Simulation summary

DFT (r2SCAN) run on MgCoPd₆ (P4/mmm) finished: plasma frequency = 5.37 eV, rms Fermi velocity = 3.94 ×10⁵ m/s, resistivity times mean free path = 8.58 ×10⁻¹⁶ Ω m², lowest plasma frequency = 4.78 eV, highest plasma frequency = 5.64 eV, resistivity times mean free path along best axis = 7.75 ×10⁻¹⁶ Ω m²
DFT (r2SCAN) run on Mg₂NiPd (Fm3̄m) finished: plasma frequency = 6.48 eV, rms Fermi velocity = 7.27 ×10⁵ m/s, resistivity times mean free path = 9.72 ×10⁻¹⁶ Ω m², spin polarisation of current = 33 %
DFT (r2SCAN) run on Ba₄Cu₃Ga (Pmm2) finished: plasma frequency = 2.55 eV, rms Fermi velocity = 3.06 ×10⁵ m/s, resistivity times mean free path = 25.1 ×10⁻¹⁶ Ω m², lowest plasma frequency = 1.83 eV, highest plasma frequency = 3.01 eV, resistivity times mean free path along best axis = 19.2 ×10⁻¹⁶ Ω m²
DFT (r2SCAN) run on ScPtIn (Pnma) finished: plasma frequency = 3.51 eV, rms Fermi velocity = 4.26 ×10⁵ m/s, resistivity times mean free path = 18.5 ×10⁻¹⁶ Ω m², lowest plasma frequency = 2.84 eV, highest plasma frequency = 4.00 eV, resistivity times mean free path along best axis = 15.1 ×10⁻¹⁶ Ω m²
DFT (r2SCAN) run on SrNi2 (C2/m) finished: plasma frequency = 2.68 eV, rms Fermi velocity = 2.75 ×10⁵ m/s, resistivity times mean free path = 21.0 ×10⁻¹⁶ Ω m², lowest plasma frequency = 1.59 eV, highest plasma frequency = 3.21 eV, resistivity times mean free path along best axis = 13.9 ×10⁻¹⁶ Ω m²
DFT (r2SCAN) run on Dy₂AuAl₆Si₄ (R3̄m) finished: plasma frequency = 4.13 eV, rms Fermi velocity = 7.77 ×10⁵ m/s, resistivity times mean free path = 23.3 ×10⁻¹⁶ Ω m², lowest plasma frequency = 1.29 eV, highest plasma frequency = 4.98 eV, resistivity times mean free path along best axis = 16.1 ×10⁻¹⁶ Ω m²
DFT (r2SCAN) run on ScMgZn₄ (P6/mmm) finished: plasma frequency = 5.92 eV, rms Fermi velocity = 6.73 ×10⁵ m/s, resistivity times mean free path = 10.9 ×10⁻¹⁶ Ω m², lowest plasma frequency = 5.46 eV, highest plasma frequency = 6.75 eV, resistivity times mean free path along best axis = 9.69 ×10⁻¹⁶ Ω m²
DFT (r2SCAN) run on MgHf₃N₄ (Pm3̄m) finished: plasma frequency = 6.71 eV, rms Fermi velocity = 11.7 ×10⁵ m/s, resistivity times mean free path = 12.8 ×10⁻¹⁶ Ω m²
DFT (r2SCAN) run on LaSc₂Au₄Zn (R3̄m) finished: plasma frequency = 3.33 eV, rms Fermi velocity = 3.93 ×10⁵ m/s, resistivity times mean free path = 18.7 ×10⁻¹⁶ Ω m², lowest plasma frequency = 3.19 eV, highest plasma frequency = 3.59 eV, resistivity times mean free path along best axis = 17.0 ×10⁻¹⁶ Ω m²
DFT (r2SCAN) run on rock salt yttrium phosphide (Fm3̄m) finished: plasma frequency = 1.69 eV, rms Fermi velocity = 5.79 ×10⁵ m/s, resistivity times mean free path = 103 ×10⁻¹⁶ Ω m²
DFT (r2SCAN) run on LaNi₅Si₂ (Immm) finished: plasma frequency = 3.15 eV, rms Fermi velocity = 3.24 ×10⁵ m/s, resistivity times mean free path = 17.3 ×10⁻¹⁶ Ω m², lowest plasma frequency = 2.57 eV, highest plasma frequency = 3.45 eV, resistivity times mean free path along best axis = 14.9 ×10⁻¹⁶ Ω m²
DFT (r2SCAN) run on TiNiIrGa (I4̄m2) finished: plasma frequency = 1.88 eV, rms Fermi velocity = 3.27 ×10⁵ m/s, resistivity times mean free path = 50.0 ×10⁻¹⁶ Ω m², lowest plasma frequency = 1.57 eV, highest plasma frequency = 2.39 eV, resistivity times mean free path along best axis = 31.4 ×10⁻¹⁶ Ω m²
DFT (r2SCAN) run on HfNiCuAl (P-6m2) finished: plasma frequency = 3.49 eV, rms Fermi velocity = 3.25 ×10⁵ m/s, resistivity times mean free path = 15.0 ×10⁻¹⁶ Ω m², lowest plasma frequency = 2.03 eV, highest plasma frequency = 4.03 eV, resistivity times mean free path along best axis = 12.0 ×10⁻¹⁶ Ω m²
DFT (r2SCAN) run on Ti₂TaZn₆ (P6/mmm) finished: plasma frequency = 3.00 eV, rms Fermi velocity = 3.05 ×10⁵ m/s, resistivity times mean free path = 17.8 ×10⁻¹⁶ Ω m², lowest plasma frequency = 2.01 eV, highest plasma frequency = 4.35 eV, resistivity times mean free path along best axis = 8.97 ×10⁻¹⁶ Ω m²
DFT (r2SCAN) run on W₂MnFe₃ (R3̄m) finished: plasma frequency = 2.17 eV, rms Fermi velocity = 1.79 ×10⁵ m/s, resistivity times mean free path = 20.9 ×10⁻¹⁶ Ω m², lowest plasma frequency = 1.41 eV, highest plasma frequency = 2.47 eV, resistivity times mean free path along best axis = 16.6 ×10⁻¹⁶ Ω m²
DFT (r2SCAN) run on Sr₃MgAl₈ (R3m) finished: plasma frequency = 5.03 eV, rms Fermi velocity = 6.82 ×10⁵ m/s, resistivity times mean free path = 13.7 ×10⁻¹⁶ Ω m², lowest plasma frequency = 4.63 eV, highest plasma frequency = 5.22 eV, resistivity times mean free path along best axis = 12.7 ×10⁻¹⁶ Ω m²
DFT (r2SCAN) run on Ba₄Ca₃ (I4/mmm) finished: plasma frequency = 1.49 eV, rms Fermi velocity = 2.47 ×10⁵ m/s, resistivity times mean free path = 61.9 ×10⁻¹⁶ Ω m², lowest plasma frequency = 1.39 eV, highest plasma frequency = 1.66 eV, resistivity times mean free path along best axis = 54.8 ×10⁻¹⁶ Ω m²
DFT (r2SCAN) run on Sc₃MgAu₄ (R3̄m) finished: plasma frequency = 4.64 eV, rms Fermi velocity = 5.92 ×10⁵ m/s, resistivity times mean free path = 14.4 ×10⁻¹⁶ Ω m², lowest plasma frequency = 4.12 eV, highest plasma frequency = 4.88 eV, resistivity times mean free path along best axis = 12.9 ×10⁻¹⁶ Ω m²
DFT (r2SCAN) run on CaMgAl (Amm2) finished: plasma frequency = 3.58 eV, rms Fermi velocity = 4.98 ×10⁵ m/s, resistivity times mean free path = 20.7 ×10⁻¹⁶ Ω m², lowest plasma frequency = 2.70 eV, highest plasma frequency = 4.14 eV, resistivity times mean free path along best axis = 16.5 ×10⁻¹⁶ Ω m²
DFT (r2SCAN) run on Zn₂Ga₅Al₄ (P1̄) finished: plasma frequency = 9.68 eV, rms Fermi velocity = 12.9 ×10⁵ m/s, resistivity times mean free path = 7.20 ×10⁻¹⁶ Ω m², lowest plasma frequency = 9.34 eV, highest plasma frequency = 10.11 eV, resistivity times mean free path along best axis = 6.90 ×10⁻¹⁶ Ω m²
DFT (r2SCAN) run on CrFeIr (P-6m2) finished: plasma frequency = 2.83 eV, rms Fermi velocity = 2.78 ×10⁵ m/s, resistivity times mean free path = 20.2 ×10⁻¹⁶ Ω m², lowest plasma frequency = 2.38 eV, highest plasma frequency = 3.56 eV, resistivity times mean free path along best axis = 13.7 ×10⁻¹⁶ Ω m²
DFT (r2SCAN) run on Ag₆HfF₁₂ (R3̄) finished: plasma frequency = 0.52 eV, rms Fermi velocity = 0.55 ×10⁵ m/s, resistivity times mean free path = 108 ×10⁻¹⁶ Ω m², lowest plasma frequency = 0.37 eV, highest plasma frequency = 0.58 eV, resistivity times mean free path along best axis = 89.0 ×10⁻¹⁶ Ω m²
DFT (r2SCAN) run on Pd9Si2Sb (P4/mmm) finished: plasma frequency = 3.05 eV, rms Fermi velocity = 4.13 ×10⁵ m/s, resistivity times mean free path = 22.9 ×10⁻¹⁶ Ω m², lowest plasma frequency = 2.73 eV, highest plasma frequency = 3.20 eV, resistivity times mean free path along best axis = 20.5 ×10⁻¹⁶ Ω m²
r2SCAN+rVV10 run on Ba₃Pd₂Sb₃ (Cmcm) finished: plasma frequency = 1.98 eV, rms Fermi velocity = 4.75 ×10⁵ m/s, resistivity times mean free path = 62.2 ×10⁻¹⁶ Ω m², lowest plasma frequency = 0.44 eV, highest plasma frequency = 3.14 eV, resistivity times mean free path along best axis = 25.8 ×10⁻¹⁶ Ω m²